Simulation summary

beta-silicon nitride (space group P6_3/m), Mg_Si–Ti_Si complex
functional: PBE0
remark: some electrons of Mg_Si–Ti_Si(-3) may be the host's own
Eb (Mg_Si′′ + Ti_Si′ ⇌ (Mg_Si-Ti_Si)′′′, positive means attraction): -1.20 eV

Cu3P4S3Br3 (space group Pnma), Se_Br center, on the 8d position, fractional coordinates 0.2, 0.05, 0.84
functional: r²SCAN with HSE06 band edges
remark: further charges may be stable
acceptor level (-/0) above Ev: 1.31 eV
acceptor level (-/0) below Ec: 1.40 eV

KGeO(PO4) (space group Pna21), V on Ge's site, site 4a at 0.13 0.5 0.56
functional: DD-RSH-CAM
donor level (0/+) above Ev: 2.09 eV
donor level (0/+) below Ec: 6.16 eV
acceptor level (-/0) above Ev: 4.16 eV
acceptor level (-/0) below Ec: 4.10 eV

double perovskite NiMnSc2O6
functional: r²SCAN+U
E_form: -2.8 eV/atom

Bi3Al5O12 (space group Ia-3d), F on O's site
functional: r²SCAN with HSE06 band edges
remark: further charges may be stable
no. of unpaired e⁻ (charge +1): 0.00
no. of unpaired e⁻ (charge 0): 1

PN2H (space group P212121), (100) surface, ending in H (out of NH) over N, N (out of NH) and P, from the bulk band edges
functional: HSE
electron affinity: -0.8 eV

Ni2FePdO6 (space group R3)
functional: r²SCAN
calculated energy band gap: 0.0 eV

rock-salt CaS (space group Fm-3m), N on S's site
functional: HSE
transition level (0/2+) above Ev: 0.75 eV
transition level (0/2+) below Ec: 2.67 eV
acceptor level (-/0) above Ev: 1.46 eV
acceptor level (-/0) below Ec: 1.96 eV

ordered BeGeAs0.5P1.5 (space group C2), V_As center
functional: HSE
donor level (0/+) above Ev: 0.45 eV
donor level (0/+) below Ec: 1.03 eV
acceptor level (-/0) above Ev: 0.90 eV
acceptor level (-/0) below Ec: 0.58 eV

(110)-oriented Ba2ZnGe2O7 surface (space group P-42_1m), Ba-terminated, with 2 O beneath, from the bulk band edges
functional: r²SCAN
VBM depth below vacuum: 5.0 eV

GeAsSe (space group C2/m), Cl_Se center, growth conditions giving the lowest defect formation energy
functional: r²SCAN+rVV10 with HSE06 band edges
remark: further charges may be stable
formation energy with the Fermi level at midgap: 1.12 eV

monoclinic zirconia, Al_Zr–Si_Zr complex
functional: PBE0
acceptor level (-/0) above Ev: 1.42 eV